r²SCAN+rVV10 predicts that zirconium disulfide (ZrS2) (space group #164) (1T polytype, in shear on (0001) along [1-100], other stresses relaxed) (remark: the indices depend on the axes' setting, which may be turned 180° about c from the usual one) has a gap between the layers (at 14% shear strain) of 3.093 Å.
r²SCAN+rVV10 gives tungsten disulfide (WS2) (space group #194) (2H polytype, in shear on (0001) along [1-100], other stresses relaxed) a gap between the layers (at 5.2% shear strain) of 3.174 Å, a gap between the layers (at 5.7% shear strain) of 3.185 Å, a gap between the layers (at 6.1% shear strain) of 3.192 Å and a gap between the layers (at 7% shear strain) of 3.219 Å.